DFT results

| Formula | Space group | System | Functional | Remark | Result |
|---|---|---|---|---|---|
| In3Al2GaN6 | Cm | (010) surface, 10.0 Å film | PBE+D3 | doubtful: it includes the strain energy of another functional's geometry | surface energy 1.66 J/m2 |
| ordered Hf1.5Ti0.5MoN3 | No. 189 | - | PET-MAD-S 1.6 (machine-learned potential) | - | transverse speed of sound in a polycrystal 4.030 km/s; elastic Debye temperature 605.1 K |